First-principles data

r²SCAN run on polar orthorhombic (Pca21) ZrO2 with Sc on 6.25% of the cation sites and F on 3.12% of the anion sites, stress-free, one quasi-random Zr30Sc2O62F2 cell, uniform polarization reversal with the polar and spacer layers swapping roles (remark: not checked against measurements) finished: relative energy of the reversed state (initial state = 0, dopants not redistributed) = 33.2 meV per formula unit, spontaneous polarization Ps (half the switched charge along c) = 49.4 μC/cm2
GGA-PBEsol run on polar orthorhombic (Pca21) ZrO2 with Ti on 6.25% of the cation sites, (001) film at +3% biaxial strain, one quasi-random Zr30Ti2O64 cell, uniform polarization reversal through the tetragonal structure (remark: not checked against measurements; the tetragonal structure is no minimum here, so the path may pass by others) finished: relative energy of the reversed state (initial state = 0, dopants not redistributed) = 3.6 meV per formula unit, spontaneous polarization Ps (half the switched charge along c) = 37.1 μC/cm2
GGA-PBEsol run on polar orthorhombic (Pca21) HfO2 with Si on 6.25% of the cation sites, (111) film at 0% biaxial strain, one quasi-random Hf30Si2O64 cell, uniform polarization reversal with the polar and spacer layers swapping roles (remark: not checked against measurements) finished: relative energy of the reversed state (initial state = 0, dopants not redistributed) = 0.0 meV per formula unit, spontaneous polarization Ps (half the switched charge along c) = 41.8 μC/cm2
r2SCAN+rVV10 run on Pca2_1 Hf0.5Zr0.5O2:(Ga,Sc) with 3.12% Ga and 3.12% Sc on the cation sublattice and 1.56% charge-compensating V_O on the O sublattice, stress-free, one quasi-random Hf15Zr15GaScO63 cell, uniform polarization reversal with the polar and spacer layers swapping roles (remark: not checked against measurements) finished: relative energy of the reversed state (initial state = 0, dopants not redistributed) = 19.7 meV per formula unit, spontaneous polarization Ps (half the switched charge along c) = 48.3 μC/cm2
GGA-PBEsol run on polar orthorhombic (Pca21) Hf0.5Zr0.5O2 with Ce on 6.25% of the cation sites, (111) film at -1% biaxial strain, one quasi-random Hf15Zr15Ce2O64 cell, uniform polarization reversal with the polar and spacer layers swapping roles (remark: not checked against measurements) finished: relative energy of the reversed state (initial state = 0, dopants not redistributed) = -0.6 meV per formula unit, spontaneous polarization Ps (half the switched charge along c) = 53.0 μC/cm2
LDA run on polar orthorhombic (Pca21) Hf0.5Zr0.5O2 with Ti on 6.25% of the cation sites, (001) film at +2% biaxial strain, one quasi-random Hf15Zr15Ti2O64 cell, uniform polarization reversal through the tetragonal structure (remark: not checked against measurements; the tetragonal structure is no minimum here, so the path may pass by others) finished: relative energy of the reversed state (initial state = 0, dopants not redistributed) = 2.4 meV per formula unit, spontaneous polarization Ps (half the switched charge along c) = 48.9 μC/cm2
r²SCAN run on polar orthorhombic (Pca21) ZrO2 with Lu on 3.12% of the cation sites and Ta on 3.12% of the cation sites, stress-free, one quasi-random Zr30LuTaO64 cell, uniform polarization reversal with the polar and spacer layers swapping roles (remark: not checked against measurements) finished: relative energy of the reversed state (initial state = 0, dopants not redistributed) = 0.0 meV per formula unit, spontaneous polarization Ps (half the switched charge along c) = 51.5 μC/cm2
r²SCAN run on HfO2 (polar orthorhombic Pca2₁) doped with Al on 6.25% of the cation sublattice and charge-balanced by vacancies on 1.56% of O sites, (001) film at 0% biaxial strain, one quasi-random Hf30Al2O63 cell, uniform polarization reversal through the tetragonal structure (remark: not checked against measurements; the tetragonal structure is distorted) finished: relative energy of the reversed state (initial state = 0, dopants not redistributed) = 36.6 meV per formula unit, spontaneous polarization Ps (half the switched charge along c) = 42.6 μC/cm2